Computed values

When a nitrogen antisite on the oxygen site in sinoite (disilicon dinitride oxide) (charge +1, spin 1, about Cs symmetry, nucleus: Si with 1 O at 1.62 Å and 3 N at 1.71 to 1.74 Å, 3.57 Å from the atom with the most spin, mean of 2 alike) is calculated with DD-PBE0 on HSE06 geometries (remark: HSE06, which gave the structure, may spread the hole too far; the isotropic part lacks core polarization), the ²⁹Si isotropic hf coupling (Axx + Ayy + Azz)/3 is 1.66 MHz and the b(²⁹Si) (A∥ = a + 2b) is -0.27 MHz.
We ran DD-PBE0 on HSE06 geometries on a gold-for-silicon substitution in β-silicon nitride (charge +1, spin 1, about C1 symmetry, nucleus: Si with 4 N at 1.69 to 1.77 Å, 3.3 Å from the atom with the most spin) (remark: the isotropic part lacks core polarization) and found that its ²⁹Si isotropic hf coupling (Axx + Ayy + Azz)/3 is 11.3 MHz and its b(²⁹Si) (A∥ = a + 2b) is -0.82 MHz.
When the complex formed by hydrogen in an interstitial position and palladium on a lattice site in diamond cubic silicon in #227 (charge 0, spin 1/2, about C1 symmetry, nucleus: Si with 4 Si at 2.35 to 2.36 Å, 3.83 Å from the atom with the most spin) is calculated with r²SCAN on HSE06 geometries (remark: the isotropic part lacks core polarization), the ²⁹Si isotropic hf coupling (Axx + Ayy + Azz)/3 is -22.4 MHz and the b(²⁹Si) (A∥ = a + 2b) is -3.93 MHz.
We ran PBEsol on HSE06 geometries on a magnesium-for-silicon substitution in quartz (silicon dioxide) in #154 (charge -1, spin 1/2, about C1 symmetry, nucleus: Si with 4 O at 1.60 to 1.62 Å, 3.5 Å from the atom with the most spin) (remark: HSE06, which gave the structure, may spread the hole too far; the isotropic part lacks core polarization) and found that its ²⁹Si isotropic hf coupling (Axx + Ayy + Azz)/3 is 1.72 MHz and its b(²⁹Si) (A∥ = a + 2b) is -0.33 MHz.
We ran r²SCAN on HSE06 geometries on a nitrogen-for-silicon substitution in zinc-blende SiGe in #216 (an ordered alloy, charge 0, spin 1/2, about Td symmetry, nucleus: Si with 4 Ge at 2.40 to 2.42 Å, 6.2 Å from the atom with the most spin, mean of 12 alike) (remark: the isotropic part lacks core polarization) and found that its ²⁹Si isotropic hf coupling (Axx + Ayy + Azz)/3 is -12.8 MHz and its b(²⁹Si) (A∥ = a + 2b) is -0.71 MHz.
We ran PBEsol on HSE06 geometries on the complex formed by a phosphorus-for-carbon substitution and a nitrogen-for-carbon substitution in 4H-silicon carbide (4H polytype, charge +1, spin 1/2, on the hexagonal site of C and the hexagonal site of C, about C1 symmetry, nucleus: Si with 3 C at 1.86 to 1.87 Å and 1 N at 1.88 Å, 3.14 Å from the atom with the most spin) (remark: sensitive to the k-mesh; rough, as it's sensitive to the k-mesh; the isotropic part lacks core polarization) and found that its ²⁹Si isotropic hf coupling (Axx + Ayy + Azz)/3 is -25.7 MHz and its b(²⁹Si) (A∥ = a + 2b) is -2.61 MHz.